Computed values

PBEsol run on Ba2Cu3O5 (Cmmm), (100) surface, 5.9 Å film finished: surface energy = 0.7 J/m²
r²SCAN run on HfCo6Ge4Si2 (P312), Zn substituting for Ge (site 1 of 3), 1 in 12 finished: substitution energy = 0.4 eV
r²SCAN run on WMoAl2N4 (P3m1), (11-20) surface, 4.5 Å film finished: electron affinity (EA) = 3.4 eV
HISS run on MgCN2 (I-42d), (1 1 0) surface, 9.5 Å film (remark: doubtful: the cells may differ in a second way, such as a distortion that only some of them made, so their differences needn't come from the stated change) finished: calculated smallest direct gap = 5.837 eV
HSE06 run on CuAgZnSiTe4 (C2) finished: calculated E_gap = 1.0 eV
optB86b-vdW run on Ca8AuBi5 intermetallic (I-4), neutral Bi vacancy defect (site 1 of 2), 28-atom cell, from the pure elements (remark: doubtful: it includes the strain energy of another functional's geometry) finished: E_form = 2.8 eV
rVV10 run on zirconium niobium molybdenum sulfide ZrNb2MoS8 (P3m1), neutral Mo-on-Nb antisite defect (site 2 of 2), 36-atom cell, from the pure elements finished: E_form = 0.8 eV
r²SCAN run on magnesium cadmium selenide MgCd4Se5 (I-4), Sb-on-Se substitution (next to 4 Cd), 1 in 15 finished: lattice constant a = 9.751 angstrom, c lattice constant = 6.036 angstrom, average bond length at the dopant site (4 nearest neighbors) = 2.786 angstrom, volume change per atom = 1.408 %
SCAN run on cesium cadmium iron fluoride Cs4CdFeF8 (Cmmm) (remark: doubtful: it includes the strain energy of another functional's geometry) finished: heat of formation = -2.8 eV per atom
MACE-MPA-0 (machine-learned potential) run on NbNi4 intermetallic (Imma) finished: frequency of the lowest Γ-point optical mode (negative values denote imaginary frequencies) = 81.68 cm-1
r²SCAN run on Ca3IrAl3Si2, (10-10) film, about 12 Å thick (on the ordered crystal's own axes), with Mg for the outermost Ca finished: work function φ = 4.1 eV
LDA run on Hf3IrAu2Al3 intermetallic (P-62m), (10-10) surface, 11.6 Å film finished: calculated E_gap = 0.0 eV